Calculated properties

Q: What does B2GP-PLYP-D3(BJ)//ωB97X-D3(BJ) give for the gas-phase ion-pair formation e⁻ + AlCl3(py) → AlCl2(py)⁺ + Cl⁻ + e⁻ (py: pyridine) (remark: not checked against measurements)?
A: The minimum energy thermochemically required for the reaction at 0 K is 7.26 eV.

Task: estimate the B2GP-PLYP-D3(BJ)//ωB97X-D3(BJ) result for the reaction Ta(CF3)Cl4(g) → TaCl4(g) + CF3(g) (remark: not checked against measurements).
Answer: bond dissociation energy at 0 K 2.18 eV

Task: estimate the harmonic transition-state theory on r2SCAN+rVV10//rev-vdW-DF2 result for AlHCl* dissociation to AlCl* + H* on the CoAl(110) surface exposing both Al and Co (remark: the same calculation in rev-vdW-DF2 missed its lab check on barriers; the slab's lower magnetic state isn't used).
Answer: base-10 logarithm of the per-site reverse rate constant in s⁻¹ at 300 °C and unit coverages 11.9

Task: estimate the one-shot HSE06 on r2SCAN+rVV10 orbitals and geometries result for a free-standing (111) film of 5 cation layers cut from monoclinic (P21/c) ZrO2 (at +3% biaxial strain, bare) (remark: not checked against measurements).
Answer: surface energy γ (mean of both faces, relative to the equally strained crystal) 1.3 J m-2, energy relative to the unstrained bulk monoclinic (P21/c) phase 491.3 meV per cation and energy of the corresponding bulk at the same strain with respect to unstrained monoclinic (P21/c) bulk 54.6 meV per cation

Q: What does r2SCAN+rVV10 give for a full inhibitor layer of (dimethylamino)dimethyl(3,3,3-trifluoropropyl)silane (bound by SiMe2(C2H4CF3)(NMe2) → SiC7H15NF3* + ½ H2) on bare Ru(0001) (1.57 nm² cell, 1.9 molecules per nm²)?
A: The work function Φ is 3.65 eV.

Task: estimate the r2SCAN + Boltzmann transport with a constant mean free path result for tetragonal Hf2Pd2In (#127) (r2SCAN-optimized geometry) (remark: this method missed its lab check; so anisotropic that a polycrystal's value can lie far from the mean).
Answer: Hall carrier concentration n_H at 295 K (from the magnitude of the mean R_H) 3.04 ×10²² cm⁻³ and Hall mobility per nm of mean free path at 295 K 1.25 cm²/Vs

Q: What does r2SCAN-D4//ωB97X-D3(BJ) give for the gas-phase dissociation ZnEt(nBu) → Zn(nBu) + C2H5 (remark: not checked against measurements)?
A: The bond dissociation energy at 0 K is 2.60 eV.

Task: estimate the transition-state theory on r2SCAN+rVV10 (no better than guessing on published processes) result for the initial uptake of (ethylcyclopentadienyl)(pyrrolyl)ruthenium after the inhibitor bis(dimethylamino)dimethylsilane (100 Pa; a layer with a one-molecule gap in each cell wherever it stays, which leaves SiOCH with none) on pristine Cu(111) against a methylated amorphous SiO2 model of SiOCH bearing 2.8 Si-CH3 and 1.4 OH groups per nm² (precursor pressure at the surface 10 Pa) (remark: this method missed its lab check on sticking probabilities; first steps on ideal surfaces, not a film's selectivity; one patch of a glass that a learned potential made; the slab may have a lower form; this approach missed its lab check on selectivity; uptake on Cu(111) may be too high).
Answer: log10 of the uptake rate ratio of Cu(111) to SiOCH at 150 °C 13.9 and log10 of the uptake rate ratio of Cu(111) to SiOCH at 350 °C 6.5

Task: estimate the DFT (r2SCAN) result for palladium on the gallium site in hexagonal gallium(III) nitride (N↑ − N↓ equivalent to 2 μB at q = -1 and 1 μB at q = -2) (remark: one charge would lose its carrier to a band; such values missed their lab check).
Answer: relaxation energy in charge state -1, from the equilibrium geometry of charge state -2 0.62 eV, S_HR in charge state -1, from the geometry of charge state -2 32, effective harmonic phonon energy of the q = -1 potential energy curve in the -1/-2 configuration coordinate diagram 16 meV, relaxation energy in charge state -2, from the equilibrium geometry of charge state -1 0.48 eV, S_HR in charge state -2, from the geometry of charge state -1 23 and effective harmonic phonon energy of the q = -2 potential energy curve in the -1/-2 configuration coordinate diagram 15 meV

Q: What does ωB97M-V//ωB97X-D3(BJ) give for the gas-phase electron-impact dissociative ionization e + Zr(NCO)4 → Zr(NCO)3⁺ + NCO + 2e (remark: not checked against measurements)?
A: The minimum energy thermochemically required for the reaction at 0 K is 12.37 eV.

Q: What does r2SCAN+rVV10 give for SiMe3(OMe) adsorbed on Ir(111), with a quarter layer of O in fcc hollows (2×2) (molecular adsorption, coverage 0.98 nm⁻²) (remark: not checked against measurements; a bond of the surface opens)?
A: The E_ads (negative for stable adsorption) is -0.91 eV.

Task: estimate the ωB97M-V//PBE0-D3(BJ) result for gaseous Cr(C6H6)2.
Answer: electronic ground-state spin multiplicity 1

Q: What does DFT (r2SCAN) give for an O atom (bonded to 3 Ga; 2.84 Å from the defect) at an O vacancy holding two H (charge +2; as one H on metal and a hydroxyl; the missing O was bonded to 3 Ga; nearest metals Ga at 1.6 Å, Ga at 2.0 Å, Ga at 2.7 Å, Ga at 3.4 Å and Ga at 3.4 Å) in non-crystalline Ga-Zn oxide of metal composition Ga:Zn = 2:1 (remark: not checked against measurements; a learned potential made the glass; includes a lasting rearrangement of the glass; without the cell's charged background, about 0.2 eV higher per unit of positive charge; with the core hole its sign may differ)?
A: The initial-state chemical shift of the O 1s binding energy from its mean in the defect-free film is -0.01 eV and the O 1s binding energy shift in the initial-state approximation, relative to the same atom without the defect is 0.07 eV.

Task: estimate the optB86b-vdW on r2SCAN geometries result for substitutional sodium in cubic molybdenum (#229) (remark: not checked against measurements).
Answer: solution energy of Na relative to bulk Na 3.08 eV

Q: What does CCSD(T)//ωB97X-D3(BJ) give for the gas-phase ion-pair formation e⁻ + AsMe2(NCO) → AsMe(NCO)⁺ + CH3⁻ + e⁻ (remark: not checked against measurements)?
A: The minimum energy thermochemically required for the reaction at 0 K is 10.62 eV.

Q: What does hybrid DFT (HSE06) give for B on Si's site next to F on C's site in 4H-SiC (P63mc) (in its lowest form at each charge) (remark: not checked against measurements)?
A: The minimum principal component of the elastic dipole tensor, charge state +2, Fermi level at the valence band maximum (positive for expansion) is -11.2 eV, the elastic dipole tensor, middle principal component, q = +2, E_F at VBM, positive if the defect expands the lattice is -5.8 eV and the most positive principal value of the elastic dipole tensor for charge state +2, Fermi level pinned at the VBM (positive for an expansive defect) is 6.6 eV.